Computed values

C3H3F3LiNO3S in P21/c | r2SCAN+rVV10 | computed aV (lowest direct gap) -1.93 eV | K 12.7 GPa
AgAlCr4Se8 in F-43m | r2SCAN | computed aV (lowest direct gap) 2.71 eV | relative change in magnetic moment per unit volumetric strain, (dM/M)/(dV/V) 0.48 | K 75.8 GPa
PrC₆N₉ in Cmcm | r2SCAN (remark: 4f levels left out) | computed aV (lowest direct gap) -0.54 eV | K 22.3 GPa
Sn3(PO4)2 in C2/c | r2SCAN | computed aV (lowest direct gap) 4.15 eV | K 21.8 GPa
C₁₈H₈N₂ in P2₁/c | r2SCAN+rVV10 | computed aV (lowest direct gap) 0.74 eV | K 10.3 GPa
Bi3IrS6 in P21/m | r2SCAN+rVV10 | computed aV (lowest direct gap) 1.10 eV | K 38.3 GPa
Tl₂SeBr₆ in I4/m | r2SCAN+rVV10 | computed aV (lowest direct gap) 1.94 eV | K 22.4 GPa
BaYGa3O7 in Cmm2 | r2SCAN | computed aV (lowest direct gap) -2.49 eV | K 101 GPa
MgCuAs in P4/nmm | r2SCAN | computed aV (lowest direct gap) -5.00 eV | K 86.0 GPa
MnInBr₃ in Pnma | r2SCAN+U+rVV10 | computed aV (lowest direct gap) 2.26 eV | relative change in magnetic moment per unit volumetric strain, (dM/M)/(dV/V) 0.02 | K 21.9 GPa
Cr2SnGeO8 in C2/m | r2SCAN+U | computed aV (lowest direct gap) -1.10 eV | relative change in magnetic moment per unit volumetric strain, (dM/M)/(dV/V) 1.41 | K 214 GPa
ScCl₃·6H₂O in P2₁/c | r2SCAN+rVV10 | computed aV (lowest direct gap) -0.95 eV | K 18.8 GPa